Calculated properties

crystal	space group	case	theory	remark	result
Cl atom loss from gaseous SbH₂Cl to form SbH₂	-	-	CCSD(T)//ωB97X-D3(BJ)	not checked against measurements	0 K bond dissociation energy 3.17 eV
amorphous gallium zinc oxide with an atomic Ga:Zn ratio of 1:2	-	Zn atom (neighbours O at 1.90, 1.90, 1.98 and 2.22 Å; nearest metal Ga at 2.84 Å; 4.76 Å from the defect) at an O vacancy (charge +1; the missing O was bonded to 1 Ga and 2 Zn; nearest metals Ga at 1.7 Å, Zn at 2.0 Å, Zn at 2.3 Å, Ga at 3.2 Å and Ga at 3.5 Å)	HSE06 on r2SCAN geometries	a learned potential made the glass; this form is never the stable one in HSE06	integrated s spin density within the atom's PAW sphere 0.004 electrons; p-orbital spin population in the atom's PAW sphere 0.004 electrons; nd↑ − nd↓ in the atom's PAW sphere 0.002 electrons
polar orthorhombic (Pca21) ZrO₂ with Ca on 3.12% of the cation sites and compensating vacancies on 1.56% of the O sites	-	in-plane lattice fixed to the polar phase's (001) plane at -2% biaxial strain, most stable orientation of this phase, one Zr₃₁CaO₆₃ special quasirandom structure	GGA-PBEsol	not checked against measurements	energy relative to the polar orthorhombic Pca2_1 film -23.3 meV per formula unit
clean C54-TiSi₂(001) slab	-	C atom (bonded to 3 H and C; C-C 1.52 Å) of intact adsorbed acetylacetone (enol), adsorbed at an areal density of 0.64/nm²	RPBE ΔSCF on r2SCAN+rVV10 geometries	its lab check passed, but had no case like this; the thin slab distorts; the surface is metastable, as it has a lower form	C 1s core-electron binding energy (CEBE) from EF on a scale anchored to one measured line 285.20 eV
HfSi(210) surface step from HfCl₂* + H* to HfCl* + HCl* (reaction on the Si-terminated slab, bulk cell b < c < a)	-	-	harmonic transition-state theory on RPBE//rev-vdW-DF2	freeing the products takes more than this barrier; the saddle is mainly another motion than the bond's breaking; a reactant or product has no intact minimum	log10 of the forward rate constant in s⁻¹ at 200 °C, per site at unit coverages -13.1; log10 of the forward rate constant in s⁻¹ at 300 °C, per site at unit coverages -8.2; log10 of the forward rate constant in s⁻¹ at 400 °C, per site at unit coverages -4.8
aqueous-phase Si–O bond scission in the SiO₂ cluster model Si(OH)₂F-OSiH₃ by HF in the presence of acetic acid	-	reactants plus 3 explicit H2O, preformed etchant complex conc. 1 M, associative mechanism	ωB97M-V/SMD//B3LYP-D4	this method missed its lab check; the change with temperature is unreliable	Gibbs energy of activation at 80 °C taken as the largest increase from the reactants or any preceding minimum 54.0 kJ mol⁻¹; per-bond log10 TST rate (rate in s⁻¹) for 1 M preassociated etchant at T = 80 °C 4.9
one Ca atom on suspended single-layer 1H-NbS₂ with two vertically aligned S vacancies, one per face	-	-	rev-vdW-DF2	the same calculation in r2SCAN+rVV10 missed its lab check; a lower state that displaces an atom of the sheet isn't counted	binding strength at the deepest site, measured from the isolated atom (positive if bound) 4.49 eV; adsorption energy at the most stable site relative to bulk Ca, negative if more stable than the bulk -2.63 eV; lowest-energy-site energy with respect to an adatom on the pristine monolayer 0.68 eV
the reaction Ir(CO)2* → Ir(CO)* + CO* on Ir(211)	-	-	rev-vdW-DF2	this method puts whole depositions too far uphill	reaction energy with each species adsorbed separately -0.34 eV
single W atom on free-standing monolayer 1H-TaS₂ with one S of the top layer substituted by O	-	-	RPBE on rev-vdW-DF2 geometries	the same calculation in r2SCAN+rVV10 missed its lab check	binding strength at the deepest site, measured from the isolated atom (positive if bound) 6.27 eV; transition-state energy for penetration relative to the free atom -3.28 eV; lowest-energy-site energy with respect to an adatom on the pristine monolayer -1.23 eV; energy change from an adatom on the pristine sheet to the transition state for crossing the sheet 1.77 eV
HZO (HfZrO₄)	No. 7	native O interstitial paired with a native O interstitial, polar orthorhombic phase, Hf and Zr in alternate (001) planes, charge +1, spin 1/2, about C1 symmetry, nucleus: Zr with 7 O at 2.04 to 2.25 Å, 2.18 Å from the atom with the most spin	PBEsol on HSE06 geometries	this charge is never the stable one; the isotropic part lacks core polarization	axial hyperfine parameter b of ⁹¹Zr (defined by A∥ = a + 2b) -0.53 MHz
gas-phase reaction Zr(OMe)4 + H2S → Zr(OMe)3(SH) + MeOH	-	-	CCSD(T)//PBE0-D3(BJ)	not checked against measurements	reaction enthalpy change, ΔH_rxn (298 K) 35.5 kJ mol⁻¹
gaseous ZrCpCl2	-	name: dichloro(cyclopentadienyl)zirconium	CCSD(T)//ωB97X-D3(BJ)	not checked against measurements	vertical IE 6.99 eV; adiabatic ionisation energy 6.93 eV; EA_vert 0.76 eV
amorphous SiO₂ surface with 4.1 OH groups per nm²	-	band of the antisymmetric Si-C stretch of CH3 bonded to Si (mixed with the skeletal bend at Si bonded to two C and two O; rock of CH3 bonded to Si; one mode per cell) at the reacting site after the step O-H* + O-SiMe2(NMe2)* → (O)2SiMe2* + HNMe2 (earlier: SiMe2(NMe2)2 binds at O-H and loses NMe2 as HNMe2), cell area 1.5 nm²	GGA-PBEsol	not checked against measurements; one small patch, and a learned potential made the glass; the product may have lower forms	per-cell infrared absorption intensity for light polarized normal to the surface 11 km/mol
amorphous In₂O₃	-	In atom (neighbours O at 2.08, 2.09, 2.12, 2.28 and 2.38 Å; nearest metal In at 3.29 Å; 4.12 Å from the defect) at an O vacancy (charge +1; the missing O was bonded to 4 In; nearest metals In at 1.9 Å, In at 2.2 Å, In at 2.3 Å, In at 2.6 Å and In at 3.6 Å)	r2SCAN meta-GGA	not checked against measurements; a learned potential made the glass; it may ionize in a larger cell; this method's Ga and In couplings were 30 to 70% too small in two measured radicals; the isotropic part lacks core polarization; this form is never the stable one in HSE06	A_iso(¹¹⁵In) 206 MHz; ¹¹⁵In hyperfine interaction along the principal axis of weakest coupling 205 MHz; second-strongest principal hyperfine coupling to the indium-115 nucleus 205 MHz; principal hyperfine parameter Aii of ¹¹⁵In (largest in magnitude) 207 MHz
aqueous cleavage of the Si-O bond of Si(CH3)3-OSi(OH)3 (a cluster model of a silylated oxide or low-k film) by HF with HCl	-	3 additional explicit water molecules, 1 M preassociated etchant, direct pathway without adduct formation	ωB97M-V/SMD//B3LYP-D4	this method missed its lab check	reactant complex (RC) electronic energy relative to infinitely separated reactants -61.5 kJ mol⁻¹; electronic energy of the transition state relative to the separated reactants (Si-F forms, Si-O breaks and 2 H transfers) 19.1 kJ/mol; ΔE_elec of the product complex vs. separated reactants -68.7 kJ mol⁻¹
bare Cu(111) slab	-	TaCl5 adsorbed, 0.88 nm² supercell	r2SCAN+rVV10	-	adsorption energy of the intact molecule, negative when bound -1.61 eV
gas-phase reaction Al(CH3CH(CH2)CH3)F2 → AlHF2 + CH3C(CH2)CH3	-	-	CCSD(T)//PBE0-D3(BJ)	not checked against measurements	molar enthalpy of reaction at 298 K 106.9 kJ mol⁻¹
layered hexagonal (held flat) GaN with Yb on 4.17% of the cation sites	-	stress-free, one quasi-random Ga46Yb2N48 cell	r2SCAN+rVV10	-	mean net Bader charge of Ga 1.70 e; mean net Bader charge of Yb 1.94 e; mean net Bader charge of N -1.71 e
gas-phase dissociative electron attachment e⁻ + Zn(allyl)2 → Zn(allyl)⁻ + allyl	-	-	CCSD(T)//ωB97X-D3(BJ)	not checked against measurements	thermochemical threshold at 0 K 1.30 eV
β-silicon nitride	No. 176	vacant N site paired with antisite Si on the N sublattice, at N sites with 3 Si neighbors (average 1.74 Å) and 3 Si neighbors (average 1.74 Å), spin moment 1 μB in the -1 charge state and 0 μB in the -2 charge state	HISS + one-dimensional multiphonon theory with HSE06 coupling	one charge is never the lowest (negative U); depends on where the coupling is taken; such values missed their lab check badly, and real capture can be far faster	electron capture cross section by direct multiphonon emission at 300 K for the defect in charge state -1 1.1e-23 cm²
free-standing wurtzite (P6_3mc) GaN(0001) slab with 5 cation layers	-	nothing adsorbed on either face	r2SCAN+rVV10	this method missed its lab check; it may have no barrier to the lower form; only metastable	interlayer relaxation between cation layers 1 and 2 relative to the bulk (numbered from the positive polar surface) 1.1 %; interlayer relaxation between cation layers 2 and 3 relative to the bulk (numbered from the positive polar surface) -0.6 %; interlayer relaxation between cation layers 3 and 4 relative to the bulk (numbered from the positive polar surface) -0.5 %; interlayer relaxation between cation layers 4 and 5 relative to the bulk (numbered from the positive polar surface) 0.3 %
wurtzite aluminum nitride	-	W at an interstitial site	DD-RSH-CAM	-	nearest-neighbour W–N distance, charge state +6 1.83 Å; nearest-neighbour W–N distance, charge state +3 2.06 Å; nearest-neighbour W–N distance, charge state +2 2.07 Å; nearest-neighbour W–N distance, charge state +1 2.18 Å; nearest-neighbour W–N distance, charge state 0 2.20 Å
C at O's lattice site in an m-HfO₂(010) stack between TiN(001) electrodes	-	site coordinated to 3 Hf and 1 Ti, 2.2 Å from the electrode's surface plane at interface 1, 9.4×10¹³ cm⁻²	GGA-PBEsol	one site in one model; includes another atom's leaving its site; includes a wider rearrangement of the stack; not checked against measurements	ΔE_form (Fermi level of the electrode, bulk graphite and O₂ molecule references) 4.85 eV
c-silicon	-	substitutional Hf atom	DD-RSH-CAM	not converged with the cell's size; spin-orbit coupling matters here, and is left out; less sure for a partly filled d or f shell; a charge may not be stable	E(+/2+) - E_VBM 0.05 eV; E_CBM - E(+/2+) 1.04 eV; E(0/+) - E_VBM 0.16 eV; E_CBM - E(0/+) 0.93 eV
La2MgCu2	P4/mbm	r2SCAN structure	LAK + Boltzmann transport with a constant relaxation time	the same calculation in r2SCAN missed its lab check on Hall coefficients for a constant mean free path	295 K ordinary Hall coeff. (low field, B along a, − for electrons, + for holes) -4.11 ×10⁻¹⁰ m³/C; initial slope dρ_H/dB of the ordinary Hall resistivity at 295 K for B ∥ c (negative if electron-like) -2.98 ×10⁻¹⁰ m³/C; low-field ordinary Hall constant at 295 K, averaged over field directions (positive if hole-like) -3.73 ×10⁻¹⁰ m³/C
low-density amorphous InGaZnO₄ (5.53 g/cm³)	-	O atom (of a hydroxyl; neighbours Ga at 1.88 Å (which has 4 O), In at 2.18 Å (5 O); H at 0.988 Å; 0.99 Å from the defect) at interstitial H (charge +1; as a hydroxyl; nearest metals Ga at 2.3 Å, In at 2.8 Å, In at 2.9 Å, In at 3.2 Å and In at 3.3 Å), spectrum broadened by 1 eV, photon energies calibrated using the experimental ZnO peak	LAK with a full core hole on r2SCAN geometries	not checked against measurements; a learned potential made the glass	X-ray absorption cross-section σ at O K-edge peak 1 of 4 0.89 Mb; σ_peak (O K-edge, 2nd of 4 peaks) 1.20 Mb; maximum cross-section of the 3rd of 4 peaks in the O K-edge absorption spectrum 1.16 Mb; cross section at the 4th of 4 maxima in the O K-edge XANES 0.77 Mb
coherent epitaxial Ag film on Pd(100)	-	-	r2SCAN+rVV10	this method missed its lab check on wetting; the slab's magnetism may be an artefact	energy per atom to add ML 3, referenced to strain-free bulk metal 0.03 eV
elementary step Ti(NH₂)F₄* + H* → Ti(NH₂)F₃* + HF* on N/Ti-terminated TiN(100)	-	-	RPBE//rev-vdW-DF2	a reactant or product has no intact minimum	activation barrier from reactants adsorbed at infinite separation 1.44 eV
titanium (Ti)	No. 194	under uniaxial tension along [101̄0], all other stress components relaxed	GGA-PBEsol	the same calculation in r2SCAN missed its lab check; in r2SCAN the structure is unstable, or nearly so, even before it's strained; sensitive to the electronic smearing; earlier instabilities weren't tested	ideal tensile strength (first maximum of the true stress) 11.9 GPa
bare Co(0001) slab	-	reaction [C5H7O2]* + Ru(tmm)(CO)3 → [C5H7O2]Ru(tmm)(CO)2* + CO (Ru(tmm)(CO)3 = tricarbonyl(trimethylenemethane)ruthenium) at a full inhibitor layer of acetylacetone (enol) (bound by Hacac → C5H7O2* + ½ H2; 2.7 per nm²), 1.47 nm² supercell	rev-vdW-DF2//r2SCAN+rVV10	not checked against measurements	reaction energy to the adsorbed products, relative to the separated reactants 1.30 eV
CH₃CH(CH₃)NCHCHNH(a) → CH₃CH(CH₃)NCHCHN(a) + H(a) on NiSi(111)-Ni/Si	-	-	r2SCAN+rVV10//rev-vdW-DF2	not checked against measurements; the surface itself rearranges	reaction energy with each species adsorbed separately 0.25 eV
zinc-blende GaSb	F-43m	Mg on Ga's site, with the pure elements as reservoirs	r2SCAN+rVV10 with HSE06 band edges	an unsure finite-size correction; not checked against measurements	defect formation energy E^f for a mid-gap Fermi level 0.02 eV; most stable charge state with the Fermi level at midgap -1 e